Computed values

crystal, case, functional, remark, result
α-cristobalite SiO2(101) with 4.9 Si-H per nm², "butanethiol adsorbed, 1.63 nm² cell", transition-state theory on HSE06-D3(BJ)//r2SCAN+rVV10, not checked against measurements, log10 of the rate constant of molecular desorption in s⁻¹ (150 °C) 12.0; log10 of the rate constant of molecular desorption in s⁻¹ (250 °C) 12.9
bare Mo(110), "tetrakis(dimethylamido)hafnium adsorbed on a full inhibitor layer of trimethoxy(propyl)silane (bound by Si(nPr)(OMe)3 → SiC5H13O2* + CH2O* + ½ H2; 2.0 per nm²), less one molecule per cell,, 1.54 nm² cell", transition-state theory on optB88-vdW//r2SCAN+rVV10, not checked against measurements; with estimated vibrations, log10 of the rate constant of molecular desorption in s⁻¹ (150 °C) 11.3
OH-terminated amorphous Al2O3 (7.2 OH nm⁻²), "tetrakis(dimethylamido)molybdenum adsorbed on a full inhibitor layer of bis(dimethylamino)dimethylsilane (bound by SiMe2(NMe2)2 + H* → SiC4H12N* + C2H7N; 1.8 per nm²), cell footprint 1.11 nm²", transition-state theory on HSE06-D3(BJ)//r2SCAN+rVV10, not checked against measurements; one patch of a glass that a learned potential made; the slab has a lower form; with estimated vibrations, log10 of the rate constant of molecular desorption in s⁻¹ (150 °C) 11.9
pristine Ru(0001), "trichloro(cyclopentadienyl)hafnium adsorbed on a full inhibitor layer of butanethiol (bound by BuSH → C4H9S* + ½ H2; 5.7 per nm²), cell footprint 1.57 nm²", transition-state theory on optB88-vdW//r2SCAN+rVV10, not checked against measurements; with estimated vibrations, log10 of the rate constant of molecular desorption in s⁻¹ (150 °C) 11.4; log10 of the rate constant of molecular desorption in s⁻¹ (250 °C) 12.7